Q: What does optB88-vdW give for Cu<sub>2</sub>HgGeS<sub>4</sub> (space group #40)?
A: The DOS within ~0.4 eV of E<sub>F</sub> is 0.349 states/eV per atom.

Q: What does optPBE-vdW give for MoCr<sub>4</sub>Zn (space group #216)?
A: The atomic volume is 12.9 Å3/atom.

Task: estimate the DFT-PBEsol result for Cd4STe3 (space group P3m1).
Answer: formation enthalpy -0.40 eV per atom

Q: What does r2SCAN+D3(BJ) give for Mo4S7Te (space group P3m1)?
A: The second-order elastic constant C<sub>44</sub> is 16.86 GPa and the ν<sub>VRH</sub> is 0.217.

Task: estimate the DFT-r2SCAN result for SrCu<sub>6</sub>F<sub>8</sub> (space group #148) (+0.75% (0001) biaxial strain).
Answer: lattice constant a 8.607 Å, c-axis length 8.754 Å, crystal density 5.507 g/cc, avg. NN distance r<sub>NN</sub> 2.003 Å, min. Cu–1NN distance 1.958 Å and d<sub>max</sub> from Cu to its first coordination shell 2.161 Å

Q: What does DFT-HSE06 give for CdZn<sub>2</sub>Se<sub>3</sub> (space group #156)?
A: The theoretical energy band gap is 1.72 eV.

Q: What does DFT-PBEsol give for Ti<sub>4</sub>Ag<sub>3</sub>AuGa<sub>8</sub> (space group #139)?
A: The crystal density is 8.461 g/cc, the avg. NN distance r<sub>NN</sub> is 2.772 Å, the lattice constant a is 8.102 Å, the c-axis length is 7.592 Å and the mean Ga-site bond distance (CN = 12) is 2.805 Å.

Task: estimate the r2SCAN+rVV10 result for GeSe<sub>2</sub> (space group #194).
Answer: crystal density 5.926 g/cc, avg. NN distance r<sub>NN</sub> 2.673 Å, lattice constant a 3.664 Å, c-axis length 11.11 Å and min. NN distance for Ge 2.673 Å
In the lab, GeSe2 (amorphous) shows a density of 4.22 g/cm³.

Q: What does DFT-HSE06 give for K4TaNb3N8 (space group P-4)?
A: The theoretical energy band gap is 3.18 eV.

Q: What does SevenNet-l3i5 (machine-learned potential) give for InGaNSb (space group P3m1)?
A: The lowest optical phonon frequency at Γ (imaginary shown as negative) is 50.24 cm-1.

Task: estimate the DFT-PBEsol result for BeMnO<sub>2</sub> (space group #122) (remark: not the ground state).
Answer: atomic volume 9.5 Å3/atom

Task: estimate the PET-OMat-S (machine-learned potential) result for LiBSe<sub>2</sub> (space group #122).
Answer: second-order elastic constant C<sub>44</sub> 37.51 GPa, ν<sub>VRH</sub> 0.291, longitudinal sound speed in the polycrystalline material 4.650 km s⁻¹, aggregate shear-wave velocity V<sub>S</sub> 2.524 km s⁻¹ and Debye temperature derived from elastic moduli 319.6 K

Task: estimate the OFR2 result for rutile VO<sub>2</sub> (space group #136) (-2.4% uniaxial deformation along [110]).
Answer: DOS within ~0.2 eV of E<sub>F</sub> 0.485 states/eV per atom, spin polarization around the Fermi energy 99.96 % and largest atomic spin magnetic moment 1.092 μB

Q: What does DFT-r2SCAN give for KLiPb<sub>2</sub>S<sub>3</sub> (space group #8)?
A: The static dielectric constant ε<sub>0</sub> is 22.5.

Q: What does PBEsol+DMFT give for YInMn<sub>2</sub>O<sub>7</sub> (space group #74)?
A: The largest long-lived d-shell local moment in the paramagnetic state is 2.979 μB and the maximum short-time (τ = 0) d-shell moment is 3.179 μB.

Q: What does DFT (LDA) give for Pd7Sb (space group Fm-3m)?
A: The DOS within ~0.2 eV of E<sub>F</sub> is 1.228 states/eV per atom.